First-principles data

beta-GaAlO3, +1.5% biaxial strain in the (001) plane, other dimensions held / DFT (PBEsol) (remark: doubtful) / mean in-plane stress σ∥ (positive = tensile) 6.257 GPa
Al1 Ga1 In1 O6 Sc1 (R3), +3% biaxial strain in the (0001) plane, other dimensions held / DFT (PBE) / mean in-plane stress σ∥ (positive = tensile) 12.29 GPa